DFT (r2SCAN) predicts that tetragonal Al₅TaTi₂ (#139) has an energy of formation of -0.38 eV per atom.

r²SCAN+rVV10 predicts that orthorhombic Cd₅Rb₂As₄ (#63) has a mean electron mass of 0.04 electron masses.

DFT (r2SCAN) predicts that tetragonal SnPd₂Ni₂Si (#99) has an interband ε2 (0.5 eV) of 58, an interband ε2 (0.75 eV) of 37, an interband ε2 (1 eV) of 34, an interband ε2 (1.25 eV) of 34, an interband ε2 (1.5 eV) of 35 and an interband ε2 (2 eV) of 18.

DFT (r2SCAN) predicts that hexagonal Zn₂AuMg₃Y₃ (#189) has a wavelength (dip in reflectance) of 450 nm and a reflectance (dip in reflectance) of 52 %.